a regular Si-Si bond near the interface of SiO2 on Si(110) (model 2), 1.9 Å into the Si from interface 2, at a site bonded to 1 O + 3 Si by DFT-HSE06 (remark: one site in one model) -> shortest distance across the site, Si-Si (charge state 0) 2.33 Å